rev-vdW-DF2 gives HfSnO4 (P-3m1, No. 164) an electron effective mass of 0.45 m₀.
r2SCAN+rVV10 gives C10H14N4NiO10 (P-1) (at 2 GPa) an electron effective mass of 5.62 m₀.
r²SCAN predicts that KAgHgS2 (C2/m, No. 12) (-1.5% biaxial strain parallel to (010)) has an electron effective mass of 0.21 m₀.
GGA-PBEsol predicts that spinel zinc gallate (+1.6% strain applied along the [001] axis) has an electron effective mass of 0.24 m₀.
HSE06+D3(BJ) gives C6H7N3O3 (P21/c, No. 14) (+0.8% biaxial strain parallel to (001)) an electron effective mass of 4.44 m₀.
GGA-PBEsol predicts that Cu3TaS3Te (R3m) has an electron effective mass of 1.18 m₀.
TASK predicts that ordered SrZr0.5Ti0.5O3 (P4/mmm, No. 123) (remark: doubtful) has an electron effective mass of 0.77 m₀.
r²SCAN predicts that Hg2Be3SSe4 (R3m) has an electron effective mass of 0.12 m₀.
r²SCAN predicts that wurtzite-stannite MgCu2SiSe4 (+3% biaxial strain parallel to (010)) has an electron effective mass of 0.16 m₀.
r2SCAN+D3(BJ)-ATM gives BaSr2AlO4F (I4/mcm, No. 140) (-2.4% (110) biaxial strain, out-of-plane dimension fixed) an electron effective mass of 1.11 m₀.
GGA-PBEsol predicts that BaFeSeO6 (P312) (remark: doubtful: the gap is so narrow that the bands may be inverted) has an electron effective mass of 4.82 m₀.
GGA-PBEsol predicts that K4WO5 (I4) (+1% biaxial strain in the (110) plane) has an electron effective mass of 0.70 m₀.